DFT results

rev-vdW-DF2//r2SCAN+rVV10 run on Cu (111), bare, inhibitor layer of acetone (bound by acetone → C3H5O* + ½ H2), 1.48 nm² cell (remark: r2SCAN+rVV10 missed its lab check on layers' densities and losses; the full layer is unfavourable at 200 °C and 100 Pa) finished: coverage at saturation, defined by site exhaustion or by further molecules gaining over 0.5 eV less than the first = 4.7 molecules per nm²
HSE06-D3(BJ)//r2SCAN+rVV10 run on a-Al2O3 with a surface OH coverage of 7.2 per nm², inhibitor layer of butyltrihydroxysilane (bound by Si(nBu)(OH)3 + OH* → SiC4H11O3* + H2O), 1.11 nm² cell (remark: r2SCAN+rVV10 missed its lab check on layers' densities and losses; one patch of a glass that a learned potential made; sensitive to the site; the slab has a lower form) finished: coverage at saturation, defined by site exhaustion or by further molecules gaining over 1.2 eV less than the first = 3.6 molecules per nm²